Calculated properties

Zn$_{2}$Cu$_{2}$PdTi$_{2}$ (R$\bar{3}$m, rhombohedral) / PET-OMat-S (machine-learned potential) / mean atomic volume 14.3 Å³/atom
AuRuNb (Cmcm, orthorhombic) / r2SCAN / mean atomic volume 16.3 Å³/atom
CdCs$_{2}$GeS$_{3}$O (P1, triclinic) / r2SCAN / mean atomic volume 28.4 Å³/atom
HfSeH$_{2}$ (R$\bar{3}$m, rhombohedral) / rVV10 / mean atomic volume 13.1 Å³/atom
Ag$_{2}$Cs$_{3}$Cl$_{3}$IBr (I$\bar{4}$m2, tetragonal) / HSE06 / mean atomic volume 39.9 Å³/atom
Hg$_{4}$CdSeTe$_{4}$ (P1, triclinic) / r2SCAN / mean atomic volume 34.2 Å³/atom
Ga$_{2}$Ir$_{2}$Fe$_{2}$TiZr (P$\bar{4}$m2, tetragonal) / PBEsol / mean atomic volume 13.8 Å³/atom
TaTi3V6W2 (R3m) / PET-OMAD-S (machine-learned potential) / mean atomic volume 15.0 Å³/atom
FeMnLaSi$_{2}$ (I$\bar{4}$m2, tetragonal) / PBEsol / mean atomic volume 16.2 Å³/atom
Mg$_{2}$GeSiN$_{4}$ (I$\bar{4}$, tetragonal) / r2SCAN / mean atomic volume 11.1 Å³/atom
CuY$_{2}$Mg$_{2}$ (Ibam, orthorhombic) / PET-OMat-S (machine-learned potential) / mean atomic volume 24.1 Å³/atom
PdFeHf$_{2}$Sb$_{2}$ (I$\bar{4}$2d, tetragonal) / r2SCAN / mean atomic volume 19.7 Å³/atom